compound; space group; system; method; result
Lu2ZrO3F4; C2; gap: HSE06, wavelength: 589, thickness: 500; r2SCAN with independent particles and HSE06's gap, at long wavelengths; "index of refraction n(λ → ∞) at the independent-particle level 1.83; long-wavelength birefringence in the independent-particle approximation 0.057"
Tm2Au; #189; -; a learned potential, on a structure that the potential relaxed and DFT didn't; "MLIP-relaxed volume (no DFT relaxation) 24.73 Å³/atom; MLIP formation energy (MLIP-relaxed structure, no DFT relaxation) -0.564 eV atom⁻¹; MLIP energy above competing phases (MLIP-relaxed structure, no DFT relaxation) 59 meV atom⁻¹"